Simulation summary

α-quartz GeO$_{2}$ (No. 152), Al$_{\mathrm{Ge}}$ defect, net charge +1, spin quantum number 1, approx. C2 local symmetry by r2SCAN on HSE06 geometries => total spin population on the Al atoms -0.02 electrons, total spin population on the Ge atoms -0.04 electrons, total spin population on the O atoms 2.06 electrons
sapphire (Al$_{2}$O$_{3}$), Co$_{\mathrm{i}}$ defect, net charge +1, spin quantum number 1, approx. S$_{6}$ local symmetry by r2SCAN on HSE06 geometries => total spin population on the Al atoms -0.02 electrons, total spin population on the Co atoms 1.81 electrons, total spin population on the O atoms 0.21 electrons
β-Ga$_{2}$O$_{3}$, Li$_{\mathrm{Ga}}$–Al$_{\mathrm{Ga}}$, q = +1, S = 3/2, 4-fold and 6-fold coordinated Ga sites with mean O–Ga distances of 1.84 and 2.00 Å, approximate C1 symmetry by PBEsol on HSE06 geometries (remark: the ground state is unsure) => total spin population on the Al atoms -0.01 electrons, total spin population on the Ga atoms -0.04 electrons, total spin population on the Li atoms -0.01 electrons, total spin population on the O atoms 3.05 electrons
HfZrO$_{4}$ (No. 7), W$_{\mathrm{Hf}}$–Al$_{\mathrm{Zr}}$, polar orthorhombic polymorph, (001) planes occupied alternately by hafnium and zirconium, defect with net charge +2, electron spin 1/2 and symmetry close to C1 by PBEsol on HSE06 geometries => total spin population on the Al atoms -0.01 electrons, total spin population on the Hf atoms -0.01 electrons, total spin population on the O atoms 1.02 electrons, total spin population on the W atoms 0.00 electrons, total spin population on the Zr atoms 0.00 electrons
alpha-quartz SiO2 (P3221), Al on Si's site next to Zr on Si's site, charge 0, spin 1/2, about C1 symmetry by r2SCAN on HSE06 geometries (remark: HSE06, which gave the structure, may spread the hole too far) => total spin population on the Al atoms -0.01 electrons, total spin population on the O atoms 1.02 electrons, total spin population on the Si atoms 0.00 electrons, total spin population on the Zr atoms -0.01 electrons
wurtzite AlN, Mo$_{\mathrm{Al}}$ defect, charge q = +1, electron spin 1, symmetry ≈ C_3v by r2SCAN on HSE06 geometries => total spin population on the Al atoms 0.13 electrons, total spin population on the Mo atoms 1.53 electrons, total spin population on the N atoms 0.34 electrons
baddeleyite-type HfO$_{2}$, Cu$_{\mathrm{i}}$–Al$_{\mathrm{Hf}}$, defect charge -1, electron spin 1/2, point symmetry ~C1 by hybrid DFT (HSE06) (remark: this charge is never the stable one) => total spin population on the Al atoms 0.00 electrons, total spin population on the Cu atoms 0.26 electrons, total spin population on the Hf atoms 0.38 electrons, total spin population on the O atoms 0.36 electrons
hexagonal La2O3 (P-3m1), Al on La's site next to Sr on La's site, charge 0, spin 1/2, about C1 symmetry by PBEsol on HSE06 geometries (remark: a lower, rearranged state exists) => total spin population on the Al atoms 0.00 electrons, total spin population on the La atoms -0.01 electrons, total spin population on the O atoms 1.01 electrons, total spin population on the Sr atoms 0.00 electrons
sinoite (Si$_{2}$N$_{2}$O), P$_{\mathrm{Si}}$–Al$_{\mathrm{Si}}$, defect charge -1, electron spin 1/2, point symmetry ~C1 by r2SCAN on HSE06 geometries (remark: this charge is never the stable one) => total spin population on the Al atoms 0.00 electrons, total spin population on the N atoms 0.30 electrons, total spin population on the O atoms 0.21 electrons, total spin population on the P atoms 0.44 electrons, total spin population on the Si atoms 0.05 electrons
ZrSiO4 (I41/amd), Al on Si's site next to F on O's site, charge -1, spin 1/2, about Cs symmetry by r2SCAN on HSE06 geometries => total spin population on the Al atoms 0.00 electrons, total spin population on the F atoms 0.03 electrons, total spin population on the O atoms 0.17 electrons, total spin population on the Si atoms 0.02 electrons, total spin population on the Zr atoms 0.78 electrons
diamond cubic Si, Te$_{\mathrm{Si}}$–Al$_{\mathrm{Si}}$, 0 charge state, S = 1/2, near-C3v symmetry by DD-PBE0 on HSE06 geometries (remark: the cell is far too small for this state) => total spin population on the Al atoms 0.02 electrons, total spin population on the Si atoms 0.96 electrons, total spin population on the Te atoms 0.03 electrons
h-BN, N$_{\mathrm{B}}$–Al$_{\mathrm{B}}$, defect charge -1, spin quantum number S = 1/2, quasi-C1 symmetry, lattice fixed at experiment by DD-PBE0 on HSE06 geometries (remark: this charge is never the stable one; a lower, rearranged state exists) => total spin population on the Al atoms 0.25 electrons, total spin population on the B atoms 0.47 electrons, total spin population on the N atoms 0.28 electrons